Simulation summary

Q: What does r²SCAN give for Fe4SrSi2P2 [I4/mmm]?
A: The crystallographic density D_x is 5.73 g cm⁻³, the energy relative to competing phases is 122 meV atom⁻¹, the cohesive energy (E_coh) is 4.50 eV per atom and the density of states at the Fermi energy is 0.34 per eV per atom.

Q: What does r²SCAN give for Ga2CuPN4 [I-42m]?
A: The B_0 is 211 GPa.

Q: What does r²SCAN+rVV10 give for RuCuO5 [C2/c]?
A: The formation enthalpy is -0.6 eV per atom.

Q: What does HSE give for ordered MnGa0.5Al0.5As2O8 [P-1]?
A: The magnetic moment per atom is 0.0 μB/atom.

Q: What does r²SCAN+U+rVV10 give for SnCoF7 [P2_1/c]?
A: The largest site-resolved magnetic moment is 2.97 Bohr magnetons, the magnetization is 0.00 T and the energy by which FM order is favored over the best competing order is -3 meV per magnetic atom.

Q: What does r²SCAN give for Lu2LaN3 [P-3m1]?
A: The magnetic moment per atom is 0.0 μB/atom.

Task: estimate the r²SCAN result for ReAg2Cl6 [P-31m].
Answer: calculated bandgap 1.4 eV

Q: What does the learned potential PET-MAD, at its own relaxed structure and not DFT's give for Ru4Te5 [Pm]?
A: The volume V after geometry optimisation with a machine-learned force field is 21.53 Å³ per atom, the E_f (MLIP energies, MLIP-relaxed geometries) is -0.144 eV per atom and the ΔE_MLIP vs. competing phases (all phases MLIP-relaxed) is 184 meV atom⁻¹.

Task: estimate the r²SCAN result for Pa2GeS [P63/mmc].
Answer: formation enthalpy -1.0 eV per atom

Task: estimate the r²SCAN+rVV10 result for Ni2TeS2 [P-3].
Answer: formation enthalpy -0.4 eV per atom

Q: What does r²SCAN+rVV10 give for InAuPbO5 [P-1]?
A: The magnetic moment per atom is 0.0 μB/atom.

Task: estimate the r²SCAN+rVV10 result for IrSnO4 [P2/m].
Answer: crystallographic density D_x 9.23 g cm⁻³, energy relative to competing phases 11 meV atom⁻¹, cohesive energy (E_coh) 5.20 eV per atom and density of states at the Fermi energy 0.24 per eV per atom